According to PBEsol on r2SCAN+rVV10 geometries, Gd substituting for Hf paired with an O vacancy at the 180° domain wall on (100) in polar orthorhombic (Pca2₁) Hf0.5Zr0.5O2 (opposite tetragonal pattern in the two domains, no polar-layer offset, cation species alternating plane by plane along [001], defect complex of charge +1 at fractional coordinates (0, 0, 0) and (0.25, -0.25, 0.25) of the nonpolar parent phase, 3-fold oxygen site, one complex per 51 Å² of wall) (remark: not checked against measurements; the wall slides freely from some places; uncorrected for its images' field, which can attract the wall) has a binding energy to the wall (positive if they attract) of 1.238 eV.